Task: estimate the HSE06 with spin-orbit coupling where it matters, at 300 K result for Ga3O3(PO4) (space group R3m).
Answer: density of states effective mass for electrons mde with the HSE06 hybrid functional 0.36 m_0

Q: What does HSE06 with spin-orbit coupling where it matters, at 300 K give for rhombohedral Ga2 Mg3 Se6 (space group R3)?
A: The density of states effective mass for electrons mde with the HSE06 hybrid functional is 0.26 m_0.

Task: estimate the HSE06 with spin-orbit coupling where it matters, at 300 K result for Mg2ZnS3 (space group Cmc21).
Answer: density of states effective mass for electrons mde with the HSE06 hybrid functional 0.25 m_0

Q: What does HSE06 with spin-orbit coupling where it matters, at 300 K give for zinc-blende ZnSe (space group F-43m)?
A: The density of states effective mass for electrons mde with the HSE06 hybrid functional is 0.14 m_0.